Computed values

CaV2Ga4 (I4/mmm) was studied in r²SCAN, where its Ga–Ga nearest-neighbor distance equals 2.62 Å, its V–V nearest-neighbor distance equals 2.66 Å and its Ca–Ga nearest-neighbor distance equals 2.85 Å. Within r²SCAN, La2MnAgC (P4/mmm) is found to have a Mn–C nearest-neighbor distance of 1.97 Å, a La–C nearest-neighbor distance of 2.68 Å and a La–Ag nearest-neighbor distance of 3.33 Å.